{"formula": "α-GaN", "case": "substitutional As impurity at the Ga site (As_Ga), charge +2, atom: N with 1 As at 1.83 Å and 3 Ga at 2.04 to 2.05 Å, 1.8 Å from the defect", "xc": "r²SCAN", "N Bader charge q (ground state) [e]": -1.52, "shift in the QTAIM atomic charge of N from its value in the defect-free crystal [e]": 0.09}